| Formula | Case | Theory | Remark | Binding energy Eb of the iron 2p3/2 level with respect to the vacuum level of the surface without adsorbates (calibrated to one measured line) [eV] |
|---|---|---|---|---|
| α-cristobalite SiO2(101) with 4.9 single silanols per nm² | Fe atom (in CHFeO2; bonded to 2 O, and to 2 O of the surface) of the adsorbed product of the step O-Fe(C5H5)* + HCOOH → O-Fe(O2CH)* + CpH (earlier: FeCp2 binds at O-H and loses Cp as CpH), coverage 0.61 per nm² | r2SCAN ΔSCF on r2SCAN+rVV10 geometries | its lab check passed, but had no case like this; its calibration, in a metal, may not carry over; the product may have lower forms; less sure, as electrons probably drifted into a level that the hole pulls down; about the mean of a spin-split line; functionals disagree widely; less sure for a transition metal in a compound | 715.91 |